Simulation summary

ωB97M-V//r2SCAN+rVV10 predicts that the reaction Al* + 3 F* + 2 CF3COOH(g) → AlF(CF3COO)2(g) + 2 HF(g) at the added Al atom (originally bonded to 5 F) on α-AlF3(01-12) with one added AlF3 unit (1.92 nm² cell) (remark: r2SCAN+rVV10 missed its lab check on which materials etch) has a ΔE_rxn per atom removed (overall reaction) of 3.26 eV.